Within r²SCAN, La2Ir3PtSb4 in P-4m2, No. 115 is found to have a reflectance (450 nm) of 40 %, a reflectance (550 nm) of 39 %, a reflectance (633 nm) of 41 % and a reflectance (650 nm) of 42 %.
W2NiRh in Pmm2 was studied in r²SCAN, where its reflectance (450 nm) equals 55 %, its reflectance (550 nm) equals 56 %, its reflectance (633 nm) equals 57 % and its reflectance (650 nm) equals 58 %.
Within r²SCAN, Mg3Ag2Zn2Ga4 in P-3m1, No. 164 is found to have a reflectance (450 nm) of 69 %, a reflectance (550 nm) of 70 %, a reflectance (633 nm) of 65 % and a reflectance (650 nm) of 65 %.
Zr2RhAu in Amm2, No. 38 was studied in r²SCAN, where its reflectance (450 nm) equals 49 %, its reflectance (550 nm) equals 50 %, its reflectance (633 nm) equals 54 % and its reflectance (650 nm) equals 54 %.